2H-AlN, complex of a substitutional oxygen impurity at the nitrogen site and a substitutional lithium impurity at the aluminum site, charge 0, spin 1/2, about Cs symmetry, nucleus: N with 3 Al at 1.89 Å and 1 Li at 2.35 Å, with the most spin / PBEsol on HSE06 geometries / ¹⁴N isotropic hyperfine coupling constant 13.0 MHz / ¹⁴N anisotropic hyperfine constant b (A∥ = a + 2b) 24.5 MHz / e²Qq/h (¹⁴N) 3.77 MHz / local spin population from Voronoi analysis 0.530 electrons